DFT-PBE predicts that cubic F3KSn (Pm-3m) (remark: without LO-TO splitting) has a highest-frequency Γ mode without LO–TO splitting of 122 cm-1.